* SSe₃TeZn₅ in Cm, No. 8, point defect Fᵢ×, 30-atom cell, μ_i = μ_i(pure element): SCAN+rVV10 (remark: doubtful: it includes the strain energy of another functional's geometry) formation energy -2.32 eV
* Ga5N4As in R3m, neutral Ga vacancy (site 5 of 5), 30-atom cell, from the pure elements: DFT (PBEsol) (remark: doubtful: it relaxed to a cell whose proportions differ from the given one's by over 8%) formation energy 3.51 eV
* ScGe2TaO8 in I-4m2, neutral H interstitial, 24-atom cell, from the pure elements: DFT (LDA) (remark: doubtful: it includes the strain energy of another functional's geometry) formation energy 1.49 eV
* NiSn₂ in Fm3̄m, No. 225, point defect V_Sn×, in the nickel-rich limit, using a cell of 24 atoms: r²SCAN+rVV10 (remark: doubtful) formation energy 0.98 eV
* CrCuGeS₄ in C2/m, No. 12, point defect S_Ge×, 28-atom cell, μ_i = μ_i(pure element): hybrid DFT (HSE06) (remark: doubtful: it includes the strain energy of another functional's geometry) formation energy 3.00 eV
* CoSi₂Ti₂ in P4/mbm, No. 127, point defect V_Ti×, 30-atom cell, μ_i = μ_i(pure element): DFT (r2SCAN) formation energy 3.22 eV
* Cs₄Se₉Sn₃Sr in R3, No. 146, point defect Oᵢ×, 34-atom cell, μ_i = μ_i(pure element): SevenNet-l3i5+D3(BJ) (machine-learned potential) formation energy -0.56 eV
* MoTlOI4 in P1, neutral I vacancy (site 2 of 2), 28-atom cell, from the pure elements: N12 (remark: not the ground state; doubtful: it includes the strain energy of another functional's geometry) formation energy 1.14 eV